Calculated properties

Compound  Space group  Method  States at the Fermi level per eV per atom of its element (Nb 4d)  States at the Fermi level per eV per atom of its element (Mo 4d)  States at the Fermi level per eV per atom of its element (Mn 3d)
Nb5Mo4Mn  P4/mmm  DFT (r2SCAN)  0.48  0.57  0.78